Formula & Space group & Theory & G$_{VRH}$ [GPa] & Isotropic Young's modulus in the Voigt–Reuss–Hill (VRH) scheme [GPa] & Frequency of the highest optical mode at Γ in the computed cell [cm-1] & ΔE$_{mix}$ vs. P4/mmm Y$_{3}$Ag$_{2}$Al and P4/mmm Gd$_{3}$Ag$_{2}$Al [meV/atom] & Poisson's ratio (Voigt–Reuss–Hill average) & Polycrystalline longitudinal sound velocity [km/s] \\
\hline
AlAg$_{2}$YGd$_{2}$ & I4mm & SevenNet-0 (machine-learned potential) & 15.53 & 42.95 & 205.7 & 1.454 & 0.383 & 3.359 \\